{"compound": "Zn2Hg2Se3Te", "space_group": "P3m1", "method": "SevenNet-l3i5 (machine-learned potential)", "shear modulus (Hill average) [GPa]": 14.74, "Young's modulus (Hill average) [GPa]": 39.80, "elastic constant C11 [GPa]": 63.34, "elastic constant C12 [GPa]": 37.33, "elastic constant C13 [GPa]": 29.34, "elastic constant C33 [GPa]": 79.96}
{"compound": "TaTi2Al4", "space_group": "I4/mmm", "method": "PET-OMAD-S (machine-learned potential)", "shear modulus (Hill average) [GPa]": 73.82, "Young's modulus (Hill average) [GPa]": 183.2, "elastic constant C11 [GPa]": 217.5, "elastic constant C12 [GPa]": 98.16, "elastic constant C13 [GPa]": 70.16, "elastic constant C33 [GPa]": 167.1}
{"compound": "Pd2Ag2Al", "space_group": "I4/mmm", "method": "PET-MAD-S 1.6 (machine-learned potential)", "shear modulus (Hill average) [GPa]": 44.01, "Young's modulus (Hill average) [GPa]": 116.9, "elastic constant C11 [GPa]": 168.2, "elastic constant C12 [GPa]": 72.57, "elastic constant C13 [GPa]": 98.45, "elastic constant C33 [GPa]": 143.3}
{"compound": "Sc2OS", "space_group": "R-3m", "method": "SevenNet-l3i5 (machine-learned potential)", "shear modulus (Hill average) [GPa]": 72.66, "Young's modulus (Hill average) [GPa]": 181.4, "elastic constant C11 [GPa]": 197.7, "elastic constant C12 [GPa]": 57.44, "elastic constant C13 [GPa]": 88.52, "elastic constant C33 [GPa]": 227.6}
{"compound": "Ga2Al3S8", "space_group": "C2/m", "method": "MACE-MPA-0 (machine-learned potential)", "shear modulus (Hill average) [GPa]": 31.60, "Young's modulus (Hill average) [GPa]": 83.04, "Poisson's ratio (Hill average)": 0.314, "longitudinal speed of sound in a polycrystal [km/s]": 6.072, "transverse speed of sound in a polycrystal [km/s]": 3.162, "elastic Debye temperature [K]": 392.9}
{"compound": "AlB2-type NbB2", "observed": "Young's modulus = 630 GPa", "method": "PET-OMAD-S (machine-learned potential)", "shear modulus (Hill average) [GPa]": 184.1, "Young's modulus (Hill average) [GPa]": 444.4, "elastic constant C11 [GPa]": 523.2, "elastic constant C12 [GPa]": 99.27, "elastic constant C13 [GPa]": 175.3, "elastic constant C33 [GPa]": 344.6}
{"compound": "Hf3CN2", "space_group": "P-3m1", "method": "PBEsol", "remark": "doubtful: two programs disagree under PBEsol", "shear modulus (Hill average) [GPa]": 184.5, "Young's modulus (Hill average) [GPa]": 450.7, "elastic constant C11 [GPa]": 508.6, "elastic constant C33 [GPa]": 476.8}
{"compound": "W2NiB2", "space_group": "Immm", "method": "PET-OMAD-S (machine-learned potential)", "shear modulus (Hill average) [GPa]": 192.4, "Young's modulus (Hill average) [GPa]": 479.6, "Poisson's ratio (Hill average)": 0.246, "longitudinal speed of sound in a polycrystal [km/s]": 6.252, "transverse speed of sound in a polycrystal [km/s]": 3.628, "elastic Debye temperature [K]": 553.1}
{"compound": "TaRh", "space_group": "Cmcm", "method": "PET-MAD-S 1.6 (machine-learned potential)", "shear modulus (Hill average) [GPa]": 55.10, "Young's modulus (Hill average) [GPa]": 152.9, "energy relative to the P4/mmm structure [meV/atom]": -40.12, "Poisson's ratio (Hill average)": 0.387, "longitudinal speed of sound in a polycrystal [km/s]": 4.498, "transverse speed of sound in a polycrystal [km/s]": 1.930}
{"compound": "Mg2Pd3Si", "space_group": "R-3m", "method": "SevenNet-l3i5 (machine-learned potential)", "shear modulus (Hill average) [GPa]": 43.54, "Young's modulus (Hill average) [GPa]": 116.4, "elastic constant C11 [GPa]": 176.0, "elastic constant C12 [GPa]": 78.16, "elastic constant C13 [GPa]": 83.78, "elastic constant C33 [GPa]": 234.3}
{"compound": "BaCaFe", "space_group": "P2_1/m", "method": "PET-OMat-S (machine-learned potential)", "shear modulus (Hill average) [GPa]": 9.07, "Young's modulus (Hill average) [GPa]": 22.04, "Poisson's ratio (Hill average)": 0.215, "longitudinal speed of sound in a polycrystal [km/s]": 2.658, "transverse speed of sound in a polycrystal [km/s]": 1.601, "elastic Debye temperature [K]": 158.9}
{"compound": "ordered Hg0.75Zn0.25Te", "space_group": "Pm", "method": "Stillinger-Weber (force field)", "shear modulus (Hill average) [GPa]": 15.77, "Young's modulus (Hill average) [GPa]": 42.37, "highest zone-centre vibration of the computed cell [cm⁻¹]": 254.8, "Poisson's ratio (Hill average)": 0.343, "longitudinal speed of sound in a polycrystal [km/s]": 2.951, "transverse speed of sound in a polycrystal [km/s]": 1.443}
{"compound": "LiSr2AgP2", "space_group": "P-6m2", "method": "MACE-MPA-0 (machine-learned potential)", "shear modulus (Hill average) [GPa]": 31.75, "Young's modulus (Hill average) [GPa]": 79.17, "elastic constant C11 [GPa]": 109.8, "elastic constant C12 [GPa]": 37.74, "elastic constant C13 [GPa]": 28.53, "elastic constant C33 [GPa]": 72.01}
{"compound": "AlPS3Se", "space_group": "P1", "method": "PET-OMat-S+D3(BJ) (machine-learned potential)", "shear modulus (Hill average) [GPa]": 16.84, "Young's modulus (Hill average) [GPa]": 41.89, "Poisson's ratio (Hill average)": 0.244, "longitudinal speed of sound in a polycrystal [km/s]": 4.159, "transverse speed of sound in a polycrystal [km/s]": 2.421, "elastic Debye temperature [K]": 283.4}
{"compound": "Ti6GaSn2", "space_group": "P-62m", "method": "PET-MAD-S 1.6 (machine-learned potential)", "shear modulus (Hill average) [GPa]": 46.69, "Young's modulus (Hill average) [GPa]": 122.7, "elastic constant C11 [GPa]": 185.1, "elastic constant C12 [GPa]": 78.01, "elastic constant C13 [GPa]": 95.40, "elastic constant C33 [GPa]": 112.4}
{"compound": "ordered CaI0.5Cl1.5", "space_group": "Cm", "method": "rVV10", "shear modulus (Hill average) [GPa]": 8.63, "Young's modulus (Hill average) [GPa]": 22.07, "highest zone-centre vibration of the computed cell [cm⁻¹]": 269.2, "energy of mixing from CaI2 and CaCl2 in the R-3m structure [meV/atom]": 16.61, "Poisson's ratio (Hill average)": 0.279}